ordered In0.5Al0.5P (#115), F-on-P substitution (FP)
functional: DD-RSH-CAM
nearest-neighbor F-Al distance (charge state +2): 1.69 Å
displacement of F from the lattice site in charge state +2: 0.79 Å
nearest-neighbor F-Al distance (charge state 0): 1.89 Å
displacement of F from the lattice site in charge state 0: 1.17 Å
nearest-neighbor F-Al distance (charge state -2): 1.69 Å
displacement of F from the lattice site in charge state -2: 1.14 Å